Relaxed structures from a DFT study of Te on P's site at the P core of the Lomer edge dislocation in GaP (F-43m)

They can include metastable forms and reference structures, such as a clean host or a free molecule. Learned potentials proposed many of the starting structures, and made any amorphous part.

The defect in the dipole's cell (Ga280P279Te, charge -1), relaxed in r2SCAN:
560
Lattice="19.1433 -19.3605 -1.9294 19.1434 19.3605 1.9258 0 0 15.4207" pbc="T T T"
Ga 19.23 -17.126 -0.221
P 21.246 -15.863 -0.028
P 17.376 -15.796 -0.035
Ga 23.502 -11.791 -0.004
Ga 15.914 -11.66 -0.002
Ga 19.673 -11.741 -0.006
Ga 12.151 -11.51 -0.001
P 25.498 -10.457 -0.003
P 21.608 -10.367 -0.001
P 10.211 -10.255 0
P 14.079 -10.255 0
P 17.825 -10.323 -0.001
Ga 8.294 -6.413 0
Ga 12.12 -6.41 -0.001
Ga 15.875 -6.302 -0.001
Ga 19.6 -6.21 -0.002
Ga 23.462 -6.2 -0.003
Ga 27.379 -6.165 -0.009
Ga 31.293 -6.183 -0.016
P 10.205 -5.157 -0.001
P 6.457 -5.022 -0.001
P 13.956 -5.019 -0.001
P 17.661 -4.834 -0.002
P 21.477 -4.821 -0.002
P 25.367 -4.777 -0.003
P 33.307 -4.817 -0.025
P 29.337 -4.735 -0.014
Ga 8.997 -1.187 -0.001
Ga 11.419 -1.188 -0.001
Ga 5.327 -0.79 -0.002
Ga 15.096 -0.788 -0.001
Ga 1.475 -0.705 -0.006
Ga 18.956 -0.71 -0.001
Ga 22.846 -0.666 -0.001
Ga 35.827 -0.668 -0.012
Ga 26.792 -0.579 -0.001
Ga 31.896 -0.59 -0.001
Te 18.677 -18.626 1.925
Ga 17.611 -14.478 1.926
Ga 21.407 -14.514 1.925
P 23.42 -13.19 1.925
P 19.559 -13.106 1.926
P 15.844 -12.987 1.926
Ga 10.209 -8.964 1.927
Ga 14.069 -8.962 1.926
Ga 17.829 -8.983 1.926
Ga 21.611 -8.978 1.926
Ga 25.488 -9.028 1.928
P 8.273 -7.703 1.927
P 12.141 -7.699 1.927
P 15.948 -7.618 1.926
P 19.696 -7.579 1.926
P 23.541 -7.604 1.926
P 27.413 -7.582 1.929
Ga 10.205 -3.879 1.927
Ga 6.573 -3.714 1.927
Ga 13.84 -3.712 1.926
Ga 17.471 -3.476 1.926
Ga 21.296 -3.444 1.925
Ga 25.238 -3.369 1.923
Ga 33.393 -3.427 1.896
Ga 29.333 -3.26 1.887
P 8.448 -2.425 1.926
P 11.962 -2.428 1.926
P 4.911 -2.125 1.928
P 15.499 -2.125 1.926
P 19.29 -2.06 1.927
P 35.472 -2.11 1.866
P 23.154 -2.03 1.926
P 31.496 -1.955 1.911
P 27.161 -1.932 1.922
Ga 7.871 1.834 1.924
Ga 12.562 1.829 1.926
Ga 3.911 2.02 1.911
Ga 16.535 2.014 1.926
Ga 20.399 2.062 1.926
Ga 24.169 2.127 1.928
Ga 34.57 2.127 1.926
Ga 31.022 2.549 1.938
Ga 27.71 2.562 1.934
P 10.211 2.979 1.926
P 6.003 3.336 1.924
P 14.429 3.327 1.926
P 18.38 3.44 1.927
P 22.191 3.507 1.922
P 25.768 3.768 1.925
P 32.962 3.766 1.924
P 29.37 4.103 1.93
Ga 8.271 7.412 1.926
Ga 12.146 7.407 1.926
Ga 16.065 7.549 1.926
Ga 19.899 7.593 1.927
Ga 23.653 7.689 1.925
Ga 27.419 7.847 1.926
P 10.207 8.869 1.926
P 14.066 8.891 1.926
P 17.961 8.973 1.927
P 21.739 9.025 1.926
P 25.486 9.097 1.926
Ga 23.687 13.046 1.923
Ga 16.086 13.139 1.923
Ga 19.953 13.136 1.924
P 18.073 14.526 1.923
P 21.896 14.511 1.917
Ga 22.089 15.863 3.841
P 20.265 17.284 3.839
P 21.245 -15.863 3.879
P 17.377 -15.794 3.888
Ga 23.501 -11.793 3.854
Ga 15.914 -11.66 3.854
Ga 19.673 -11.741 3.858
Ga 12.151 -11.51 3.854
P 25.497 -10.462 3.852
P 21.608 -10.368 3.853
P 10.211 -10.255 3.854
P 14.079 -10.255 3.853
P 17.825 -10.323 3.853
Ga 8.293 -6.413 3.854
Ga 12.119 -6.409 3.854
Ga 15.874 -6.303 3.854
Ga 19.6 -6.21 3.854
Ga 23.462 -6.199 3.853
Ga 27.386 -6.132 3.852
Ga 31.29 -6.146 3.852
P 10.204 -5.157 3.854
P 6.456 -5.022 3.854
P 13.955 -5.019 3.854
P 17.66 -4.834 3.853
P 21.476 -4.82 3.853
P 25.364 -4.769 3.853
P 33.312 -4.793 3.852
P 29.339 -4.666 3.852
Ga 9.001 -1.189 3.854
Ga 11.422 -1.19 3.854
Ga 35.515 -0.881 3.85
Ga 1.617 -0.813 3.855
Ga 5.344 -0.788 3.855
Ga 15.095 -0.787 3.854
Ga 18.953 -0.708 3.853
Ga 22.844 -0.661 3.853
Ga 26.777 -0.59 3.852
Ga 31.907 -0.646 3.851
P 7.436 0.52 3.855
P 12.991 0.514 3.854
P 3.549 0.688 3.856
P 16.898 0.669 3.853
P 20.777 0.716 3.854
P 24.65 0.809 3.853
P 33.984 0.84 3.853
P 28.237 1.274 3.853
P 30.471 1.251 3.851
Ga 10.211 4.446 3.854
Ga 6.159 4.717 3.855
Ga 14.267 4.71 3.854
Ga 18.167 4.806 3.853
Ga 21.976 4.858 3.853
Ga 25.666 5.087 3.853
Ga 33.053 5.087 3.852
Ga 29.361 5.355 3.853
P 8.252 5.965 3.854
P 12.169 5.96 3.853
P 16.156 6.152 3.853
P 20.015 6.226 3.853
P 23.728 6.366 3.853
P 27.428 6.566 3.853
P 31.292 6.569 3.852
Ga 10.201 10.312 3.855
Ga 14.065 10.319 3.857
Ga 17.95 10.362 3.854
Ga 21.732 10.364 3.853
Ga 25.492 10.39 3.853
P 16.015 11.739 3.854
P 23.611 11.734 3.853
P 12.133 11.769 3.856
P 19.862 11.768 3.853
Ga 18.242 15.895 3.855
Ga 19.23 -17.125 4.071
P 18.795 -18.639 5.822
Ga 21.427 -14.502 5.812
Ga 17.609 -14.445 5.807
P 23.43 -13.177 5.79
P 19.571 -13.094 5.791
P 15.836 -12.968 5.791
Ga 10.209 -8.964 5.781
Ga 14.069 -8.962 5.78
Ga 17.828 -8.984 5.782
Ga 21.609 -8.981 5.782
Ga 25.488 -9.028 5.777
P 8.273 -7.703 5.782
P 12.141 -7.699 5.781
P 15.948 -7.617 5.781
P 19.695 -7.58 5.781
P 23.54 -7.605 5.78
P 27.413 -7.582 5.775
Ga 10.204 -3.878 5.782
Ga 6.574 -3.714 5.782
Ga 13.84 -3.711 5.781
Ga 17.471 -3.476 5.781
Ga 21.296 -3.443 5.781
Ga 25.238 -3.369 5.783
Ga 33.394 -3.426 5.806
Ga 29.334 -3.259 5.815
P 8.448 -2.425 5.782
P 11.962 -2.428 5.782
P 4.912 -2.126 5.782
P 15.498 -2.125 5.781
P 19.29 -2.06 5.78
P 35.473 -2.108 5.835
P 23.155 -2.03 5.781
P 31.496 -1.954 5.794
P 27.162 -1.933 5.782
Ga 7.871 1.835 5.785
Ga 12.562 1.83 5.782
Ga 3.911 2.021 5.8
Ga 16.535 2.014 5.781
Ga 20.398 2.062 5.781
Ga 24.168 2.127 5.778
Ga 34.572 2.128 5.778
Ga 31.022 2.548 5.763
Ga 27.71 2.561 5.773
P 10.211 2.981 5.783
P 6.003 3.337 5.786
P 14.428 3.328 5.782
P 18.379 3.441 5.782
P 22.19 3.508 5.785
P 25.767 3.768 5.781
P 32.963 3.766 5.78
P 29.37 4.102 5.775
Ga 8.271 7.409 5.782
Ga 12.146 7.403 5.782
Ga 16.067 7.546 5.781
Ga 19.9 7.592 5.78
Ga 23.653 7.688 5.781
Ga 27.419 7.847 5.78
P 10.207 8.865 5.782
P 14.067 8.884 5.782
P 17.961 8.971 5.78
P 21.739 9.024 5.781
P 25.486 9.097 5.781
Ga 23.683 13.05 5.78
Ga 16.08 13.143 5.782
Ga 19.956 13.136 5.781
P 18.072 14.525 5.781
P 21.893 14.52 5.781
Ga 19.175 -17.28 7.736
P 21.195 -15.904 7.712
P 17.382 -15.836 7.705
Ga 23.506 -11.785 7.716
Ga 19.673 -11.738 7.719
Ga 15.909 -11.65 7.716
Ga 12.149 -11.509 7.708
P 25.5 -10.453 7.711
P 21.609 -10.364 7.714
P 10.21 -10.254 7.709
P 17.825 -10.319 7.712
P 14.074 -10.248 7.711
Ga 8.294 -6.414 7.71
Ga 12.119 -6.408 7.708
Ga 15.874 -6.301 7.709
Ga 19.6 -6.209 7.708
Ga 23.463 -6.198 7.708
Ga 27.38 -6.163 7.711
Ga 31.294 -6.182 7.718
P 10.204 -5.157 7.709
P 6.457 -5.022 7.71
P 13.955 -5.019 7.709
P 17.66 -4.833 7.708
P 21.477 -4.82 7.708
P 25.368 -4.776 7.708
P 33.308 -4.817 7.727
P 29.338 -4.734 7.715
Ga 8.998 -1.188 7.71
Ga 11.419 -1.188 7.71
Ga 5.328 -0.791 7.712
Ga 15.096 -0.788 7.709
Ga 1.476 -0.705 7.717
Ga 18.956 -0.71 7.708
Ga 22.846 -0.667 7.708
Ga 35.827 -0.667 7.715
Ga 26.792 -0.579 7.706
Ga 31.896 -0.589 7.706
P 7.427 0.517 7.71
P 12.991 0.513 7.709
P 3.526 0.672 7.717
P 16.9 0.668 7.708
P 20.779 0.716 7.708
P 24.662 0.795 7.707
P 34.039 0.809 7.707
P 28.239 1.293 7.708
P 30.477 1.296 7.707
Ga 10.211 4.447 7.712
Ga 6.162 4.722 7.715
Ga 14.267 4.71 7.71
Ga 18.167 4.806 7.71
Ga 21.969 4.863 7.709
Ga 25.666 5.088 7.708
Ga 33.055 5.091 7.705
Ga 29.362 5.349 7.703
P 8.254 5.967 7.712
P 12.169 5.96 7.71
P 16.155 6.153 7.71
P 20.011 6.232 7.709
P 23.726 6.366 7.709
P 27.43 6.564 7.706
P 31.29 6.569 7.706
Ga 10.202 10.312 7.708
Ga 14.066 10.318 7.706
Ga 17.952 10.36 7.708
Ga 21.732 10.363 7.708
Ga 25.491 10.39 7.708
P 16.016 11.738 7.709
P 23.611 11.734 7.708
P 12.134 11.768 7.706
P 19.863 11.768 7.709
Ga 18.243 15.895 7.707
Ga 22.09 15.863 7.721
P 20.266 17.284 7.723
P 18.78 -18.642 9.636
Ga 17.592 -14.486 9.637
Ga 21.404 -14.534 9.636
P 23.413 -13.193 9.634
P 19.553 -13.117 9.636
P 15.838 -12.981 9.636
Ga 10.209 -8.964 9.637
Ga 14.065 -8.955 9.637
Ga 17.828 -8.978 9.636
Ga 21.612 -8.973 9.637
Ga 25.49 -9.026 9.64
P 8.273 -7.704 9.637
P 12.137 -7.695 9.637
P 15.947 -7.615 9.637
P 19.696 -7.576 9.636
P 23.543 -7.601 9.637
P 27.414 -7.583 9.643
Ga 10.206 -3.879 9.637
Ga 6.575 -3.714 9.638
Ga 13.839 -3.711 9.637
Ga 17.472 -3.476 9.636
Ga 21.298 -3.444 9.635
Ga 25.24 -3.37 9.633
Ga 33.447 -3.382 9.632
Ga 29.347 -3.255 9.612
P 8.449 -2.426 9.637
P 11.962 -2.427 9.638
P 4.914 -2.127 9.639
P 15.499 -2.125 9.637
P 19.291 -2.06 9.637
P 23.157 -2.03 9.636
P 35.539 -2.039 9.635
P 27.165 -1.931 9.632
P 31.529 -1.936 9.634
Ga 7.863 1.833 9.638
Ga 12.561 1.829 9.637
Ga 3.892 2.025 9.644
Ga 16.536 2.013 9.636
Ga 20.399 2.061 9.636
Ga 24.173 2.124 9.636
Ga 34.552 2.134 9.64
Ga 27.71 2.562 9.64
Ga 31.012 2.561 9.641
P 10.209 2.978 9.637
P 5.995 3.333 9.638
P 14.429 3.326 9.636
P 18.381 3.439 9.636
P 22.194 3.504 9.633
P 25.767 3.768 9.635
P 32.952 3.773 9.634
P 29.361 4.111 9.637
Ga 8.272 7.413 9.639
Ga 12.147 7.407 9.638
Ga 16.066 7.549 9.637
Ga 19.899 7.593 9.638
Ga 23.652 7.689 9.636
Ga 27.418 7.847 9.633
P 10.208 8.87 9.638
P 14.066 8.892 9.638
P 17.961 8.973 9.638
P 21.739 9.025 9.637
P 25.486 9.097 9.635
Ga 23.687 13.046 9.639
Ga 16.086 13.139 9.639
Ga 19.953 13.136 9.638
P 18.074 14.526 9.639
P 21.896 14.511 9.645
Ga 19.175 -17.28 11.536
P 21.194 -15.904 11.559
P 17.382 -15.836 11.568
Ga 23.503 -11.79 11.554
Ga 19.672 -11.739 11.555
Ga 15.909 -11.65 11.557
Ga 12.149 -11.509 11.566
P 25.498 -10.463 11.559
P 21.608 -10.366 11.559
P 10.21 -10.254 11.565
P 17.824 -10.32 11.561
P 14.074 -10.248 11.562
Ga 8.294 -6.414 11.565
Ga 12.119 -6.409 11.566
Ga 15.874 -6.301 11.565
Ga 19.6 -6.209 11.564
Ga 23.463 -6.198 11.564
Ga 27.387 -6.134 11.564
Ga 31.306 -6.139 11.562
P 10.205 -5.157 11.566
P 6.458 -5.023 11.565
P 13.955 -5.018 11.565
P 17.661 -4.833 11.564
P 21.478 -4.819 11.564
P 25.367 -4.768 11.564
P 33.333 -4.78 11.562
P 29.347 -4.668 11.563
Ga 8.996 -1.187 11.565
Ga 11.418 -1.187 11.565
Ga 5.321 -0.785 11.565
Ga 15.096 -0.787 11.564
Ga 1.462 -0.706 11.566
Ga 18.955 -0.709 11.564
Ga 22.847 -0.664 11.564
Ga 35.85 -0.665 11.561
Ga 26.785 -0.589 11.562
Ga 31.936 -0.601 11.563
P 7.425 0.517 11.565
P 12.991 0.514 11.565
P 3.518 0.674 11.566
P 16.9 0.669 11.564
P 20.78 0.716 11.564
P 24.659 0.803 11.564
P 34.054 0.815 11.563
P 28.243 1.279 11.563
P 30.48 1.274 11.562
Ga 10.21 4.445 11.564
Ga 6.155 4.719 11.565
Ga 14.268 4.709 11.564
Ga 18.168 4.805 11.563
Ga 21.977 4.856 11.563
Ga 25.666 5.087 11.563
Ga 33.048 5.093 11.562
Ga 29.358 5.358 11.563
P 8.25 5.963 11.563
P 12.169 5.958 11.563
P 16.157 6.151 11.563
P 20.016 6.225 11.563
P 23.728 6.366 11.563
P 27.425 6.568 11.563
P 31.287 6.573 11.563
Ga 10.202 10.31 11.57
Ga 14.069 10.317 11.571
Ga 17.952 10.361 11.566
Ga 21.733 10.364 11.564
Ga 25.493 10.388 11.564
P 16.018 11.739 11.568
P 23.613 11.732 11.566
P 12.136 11.764 11.577
P 19.863 11.768 11.566
Ga 18.257 15.91 11.562
Ga 22.086 15.88 11.566
P 20.265 17.298 11.564
P 18.794 -18.639 13.449
Ga 21.427 -14.503 13.46
Ga 17.608 -14.446 13.467
P 23.43 -13.178 13.482
P 19.57 -13.095 13.483
P 15.836 -12.969 13.482
Ga 10.209 -8.964 13.493
Ga 14.07 -8.962 13.493
Ga 17.828 -8.984 13.49
Ga 21.609 -8.981 13.489
Ga 25.486 -9.032 13.484
P 8.274 -7.704 13.493
P 12.141 -7.699 13.493
P 15.948 -7.617 13.492
P 19.695 -7.58 13.491
P 23.54 -7.606 13.49
P 27.411 -7.587 13.482
Ga 10.205 -3.878 13.493
Ga 6.575 -3.714 13.492
Ga 13.839 -3.71 13.492
Ga 17.472 -3.476 13.492
Ga 21.298 -3.444 13.492
Ga 25.241 -3.371 13.494
Ga 33.447 -3.382 13.491
Ga 29.347 -3.255 13.512
P 8.449 -2.425 13.492
P 11.962 -2.427 13.492
P 4.914 -2.127 13.492
P 15.499 -2.125 13.492
P 19.292 -2.06 13.491
P 23.157 -2.03 13.492
P 35.538 -2.039 13.487
P 27.165 -1.931 13.493
P 31.529 -1.936 13.492
Ga 7.863 1.834 13.491
Ga 12.561 1.83 13.492
Ga 3.891 2.025 13.488
Ga 16.536 2.014 13.491
Ga 20.398 2.062 13.492
Ga 24.172 2.124 13.49
Ga 34.552 2.134 13.485
Ga 27.709 2.562 13.488
Ga 31.012 2.561 13.482
P 10.209 2.98 13.492
P 5.994 3.334 13.492
P 14.429 3.327 13.492
P 18.38 3.44 13.492
P 22.193 3.505 13.495
P 25.767 3.768 13.492
P 32.952 3.773 13.491
P 29.361 4.111 13.489
Ga 8.27 7.407 13.491
Ga 12.147 7.4 13.492
Ga 16.069 7.543 13.492
Ga 19.9 7.591 13.49
Ga 23.653 7.688 13.492
Ga 27.419 7.846 13.493
P 10.207 8.86 13.492
P 14.07 8.879 13.492
P 17.962 8.969 13.49
P 21.74 9.023 13.491
P 25.487 9.095 13.492
Ga 16.094 13.149 13.492
Ga 19.957 13.14 13.491
Ga 23.685 13.051 13.491
P 18.08 14.534 13.492
P 21.896 14.52 13.491
P 7.427 0.517 15.42
P 12.991 0.514 15.419
P 3.525 0.672 15.415
P 16.9 0.668 15.419
P 20.779 0.716 15.419
P 24.662 0.796 15.419
P 34.039 0.808 15.418
P 28.239 1.293 15.421
P 30.477 1.296 15.416
Ga 10.211 4.446 15.419
Ga 6.161 4.721 15.416
Ga 14.267 4.71 15.42
Ga 18.167 4.806 15.42
Ga 21.969 4.863 15.418
Ga 25.666 5.088 15.419
Ga 33.054 5.091 15.419
Ga 29.362 5.349 15.422
P 8.254 5.965 15.42
P 12.169 5.959 15.42
P 16.156 6.152 15.421
P 20.012 6.231 15.419
P 23.727 6.366 15.419
P 27.43 6.564 15.42
P 31.29 6.569 15.419
Ga 10.201 10.309 15.414
Ga 14.07 10.316 15.413
Ga 17.954 10.359 15.417
Ga 21.733 10.363 15.418
Ga 25.493 10.389 15.418
P 16.02 11.737 15.416
P 23.612 11.732 15.417
P 12.136 11.763 15.406
P 19.863 11.767 15.417
Ga 18.257 15.91 15.421
Ga 22.086 15.88 15.417
P 20.265 17.298 15.419
